DFT results

[r2SCAN] Li7In2 (P-3m1), (01-11) surface plane: vacuum work function = 2.97 eV
[r2SCANh] CuMg28AuAl2O32 (Cmmm): magnetization M = 0.00 μB per atom
[r2SCAN+rVV10] hcp Fe (P63/mmc), no spin: density = 9.48 g/cm³, atomization energy per atom = 4.30 eV/atom, electronic density of states at the Fermi level N(E_F) = 1.122 per eV per atom; vs measured: Fe (Im-3m): cohesive energy 4.2 eV per atom (sublimation energy); Fe (bc cubic, Im-3m): density 7.86 g/cm³ (293 K)
[r2SCAN] Dy5BS4 (I4/m): shear modulus μ = 66 GPa, modulus of elasticity in tension = 161 GPa
[r2SCAN] La28Pd11As (Cm): density = 6.89 g/cm³, energy relative to the most stable decomposition products = 8 meV atom⁻¹, atomization energy per atom = 4.52 eV/atom, electronic density of states at the Fermi level N(E_F) = 1.03 per eV per atom
[r2SCAN] G-phase Zr6Ni16Si7, (210) surface plane, no spin: γ_surf = 2.50 J m-2
[r2SCAN] LaHfN2 (R-3m): density = 10.04 g/cm³, energy relative to the most stable decomposition products = -9 meV atom⁻¹, atomization energy per atom = 6.77 eV/atom, electronic density of states at the Fermi level N(E_F) = 0.27 per eV per atom
[r2SCAN] Tl2Pt5S6 (P21/c): shear modulus μ = 23 GPa, modulus of elasticity in tension = 63 GPa
[r2SCAN] LaMnCuP2 (I-4m2): max. atomic moment = 3.45 μB, magnetic polarization J = 0.00 T, absolute spin polarisation at the Fermi level = 0.00 %, energy gain of the FM state over the most stable alternative spin configuration = -175 meV per magnetic atom
[r2SCAN] Sc2SbTe (P63/mmc): formation enthalpy = -1.27 eV/atom
[r2SCAN+rVV10] In3Te (Imma): bulk modulus = 37 GPa
[r2SCAN] Cr3Rh7 (C2/m): density = 10.72 g/cm³, energy relative to the most stable decomposition products = 11 meV atom⁻¹, atomization energy per atom = 5.00 eV/atom, electronic density of states at the Fermi level N(E_F) = 0.90 per eV per atom
[HSE06] TiSnO3 (R-3): formation enthalpy = -2.42 eV/atom
[r2SCAN] Li2BaTe2 (P-3m1), (01-13) surface: γ_surf = 0.32 J m-2
[r2SCAN] Na2CuTaSe4 (C2/c): magnetization M = 0.00 μB per atom
[HSE06] CaIn2P2 (P63/mmc): calculated E_g^dir = 1.26 eV